Simulation summary

formula, symmetry, method, net magnetization [μB per atom]
Sn2VSe5S, "Cm, No. 8", r²SCAN+D3(BJ), 0.11